Simulation summary

Within r2SCAN meta-GGA, NiScAs in Pnma, No. 62 is found to have a L* of 75, a CIELAB a* of 1, a CIELAB b* (+ yellow, − blue) of 2 and a C*$_{ab}$ of 3.

Within r2SCAN meta-GGA, Rh$_{3}$NiLa$_{2}$As$_{4}$ in P$\bar{4}$m2, No. 115 is found to have a L* of 71, a CIELAB a* of 1, a CIELAB b* (+ yellow, − blue) of 1 and a C*$_{ab}$ of 2.

PuRhAgO$_{6}$ in C2/c, No. 15 was studied in r2SCAN meta-GGA, where its average volume per atom equals 12.9 Å3/atom.

Within r²SCAN+U shifted to the HSE06 gap, VSbO2Br in P21/m is found to have a refractive index n (λ → ∞) of 2.14, an ε$_{∞}$ of 4.57, a refractive index at a wavelength of 589 nm of 2.22, an optical anisotropy Δn in the long-wavelength limit of 0.116, a birefringence (λ = 589 nm) of 0.126 and a reciprocal dispersive power of 18.

Within r²SCAN+rVV10, PaSc$_{2}$Cs$_{2}$Te$_{6}$ in C2/m, No. 12 is found to have a n(Te 5s) per atom summed over filled states of 1.7, a VBM-referenced center of mass of the occupied Te 5s partial DOS of -11.05 eV, a n(Te 5p) per atom summed over filled states of 4.7 and a VBM-referenced center of mass of the occupied Te 5p partial DOS of -2.56 eV.

Within r²SCAN+U, WK$_{3}$Cl$_{2}$F$_{6}$ in P$\bar{3}$m1, No. 164 is found to have a total magnetic moment per atom of 0.00 μB per atom.

Within r2SCAN meta-GGA, Al$_{2}$Ir$_{2}$Co$_{2}$TiHf in P$\bar{4}$m2, No. 115 is found to have an average volume per atom of 14.2 Å3/atom.

Within r2SCAN meta-GGA, NaK$_{2}$BO$_{3}$ in C2, No. 5 is found to have an electron effective mass along b of 0.54 m_e, a m$_{e}$* at 3° from the (100) plane normal of 0.55 m_e and an electron effective mass at 3° from the c axis of 0.57 m_e.

Within r2SCAN meta-GGA, Ce1 Ge1 H2 Os1 in Cmcm is found to have an average volume per atom of 12.9 Å3/atom.

Ni2Ta11Se8 in Pnnm was studied in r2SCAN meta-GGA, where its DOS at the Fermi level equals 0.66 per eV per atom.

Within r2SCAN meta-GGA, Al$_{5}$GaAg$_{6}$ in C2/m, No. 12 is found to have a reflectance at 450 nm of 73 %, a reflectance at 550 nm of 75 %, a reflectance at 633 nm of 76 % and a reflectance at 650 nm of 76 %.

Within HSE06 hybrid DFT, ZrSrN$_{2}$ in R$\bar{3}$m, No. 166 is found to have a calculated band-gap energy of 1.17 eV.

Ga$_{2}$Nd$_{4}$O$_{9}$ in P2$_{1}$/c, No. 14 was studied in r²SCAN shifted to the HSE06 gap, where its refractive index n (λ → ∞) equals 1.87, its ε$_{∞}$ equals 3.52, its refractive index at a wavelength of 589 nm equals 1.91, its optical anisotropy Δn in the long-wavelength limit equals 0.017, its birefringence (λ = 589 nm) equals 0.018 and its reciprocal dispersive power equals 41.

Within r2SCAN meta-GGA, Fe$_{2}$TaZr in Fm$\bar{3}$m, No. 225 is found to have a largest spin magnetic moment in an atom-centered sphere of 1.56 μ_B.

BiPoI in P3m1, No. 156 was studied in r²SCAN+rVV10 shifted to the HSE06 gap, where its index of refraction at 589 nm for light polarized perpendicular to the c-axis equals 5.28 and its refractive index n$_{c}$ at 589 nm equals 4.43.

FeRhPt in Cmcm was studied in r2SCAN meta-GGA, where its n(Fe 3d) per atom summed over filled states equals 6.4, its occupied Fe 3d band center relative to the Fermi level equals -3.62 eV, its n(Rh 4d) per atom summed over filled states equals 8.4, its occupied Rh 4d band center relative to the Fermi level equals -2.59 eV, its n(Pt 5d) per atom summed over filled states equals 9.0 and its occupied Pt 5d band center relative to the Fermi level equals -3.70 eV.

Within r2SCAN meta-GGA, SnAl$_{2}$Ti$_{3}$ in Cmmm, No. 65 is found to have a plasma energy ħω_p of 3.45 eV, an rms band velocity at the Fermi level of 3.81 ×10⁵ m/s, a ρ·λ of 17.0 ×10⁻¹⁶ Ω m², a plasma frequency along the direction where it is lowest of 2.70 eV, a maximum plasma frequency of 3.88 eV and a ρλ product along the best axis of 13.4 ×10⁻¹⁶ Ω m².

Zn$_{3}$IrBa in Imma, No. 74 was studied in r2SCAN meta-GGA, where its maximum ρλ over the transport axes equals 31.8 ×10⁻¹⁶ Ω m².

ZnNi$_{6}$Sb in P$\bar{6}$m2, No. 187 was studied in r2SCAN meta-GGA, where its average net Bader charge per Ni atom equals -0.11 e, its average net Bader charge per Zn atom equals 0.33 e and its average net Bader charge per Sb atom equals 0.34 e.

PtNi$_{6}$V in P$\bar{6}$m2, No. 187 was studied in r2SCAN meta-GGA, where its unscreened free-carrier plasma energy ħω_p equals 3.58 eV, its plasmonic FOM (−Re ε/Im ε) at 633 nm equals 0.37, its total solar absorptance of an opaque surface equals 30 %, its visible light transmittance of a 10 nm film equals 15 %, its width of the photon-energy range with hyperbolic dispersion equals 0.00 eV and its average interband contribution to Im(ε) in the 800–2500 nm range equals 69.

Ir$_{2}$SnTe$_{6}$ in C2/m, No. 12 was studied in r²SCAN+rVV10, where its partial DOS of Sn 5s states at E$_{F}$ per eV and Sn atom equals 0.21, its partial DOS of Sn 5p states at E$_{F}$ per eV and Sn atom equals 0.090, its partial DOS of Ir 5d states at E$_{F}$ per eV and Ir atom equals 0.37, its partial DOS of Te 5s states at E$_{F}$ per eV and Te atom equals 0.028 and its partial DOS of Te 5p states at E$_{F}$ per eV and Te atom equals 0.37.

Lu$_{2}$Sr$_{3}$O$_{6}$ in I4/mmm, No. 139 was studied in r2SCAN meta-GGA, where its m$_{e}$* equals 0.43 m_e.

Ti$_{7}$Fe$_{9}$O$_{24}$ in P1, No. 1 was studied in r²SCAN+U, where its energy offset ΔE to the next same-spin valence band equals 0.05 eV and its splitting between the highest spin-up and highest spin-down valence states equals 0.09 eV.

ZnPd$_{3}$B in Cc, No. 9 was studied in r2SCAN meta-GGA, where its plasma energy ħω_p equals 4.21 eV, its rms band velocity at the Fermi level equals 6.89 ×10⁵ m/s, its ρ·λ equals 20.4 ×10⁻¹⁶ Ω m², its plasma frequency along the direction where it is lowest equals 3.67 eV, its maximum plasma frequency equals 4.99 eV and its ρλ product along the best axis equals 15.4 ×10⁻¹⁶ Ω m².